DFT results

When InV3O9 [C2/c] is calculated with r²SCAN, the ρ is 3.14 g/cm³, the formation energy ΔEcp relative to the most competing phases is 2 meV/atom and the cohesive energy per atom is 5.61 eV/atom.
When Y3AgN [Pnma] is calculated with r²SCAN, the ρ is 5.96 g/cm³, the formation energy ΔEcp relative to the most competing phases is -5 meV/atom, the cohesive energy per atom is 4.92 eV/atom and the electronic DOS g(EF) is 0.77 per eV per atom.
We ran r²SCAN+rVV10 on SrTcP [P4/nmm] and found that its ρ is 4.94 g/cm³, its formation energy ΔEcp relative to the most competing phases is 111 meV/atom, its cohesive energy per atom is 4.82 eV/atom and its electronic DOS g(EF) is 0.71 per eV per atom.
When TiMoAl6 [P4/mmm] is calculated with r²SCAN, the ρ is 4.19 g/cm³, the formation energy ΔEcp relative to the most competing phases is -1 meV/atom, the cohesive energy per atom is 4.38 eV/atom and the electronic DOS g(EF) is 0.22 per eV per atom.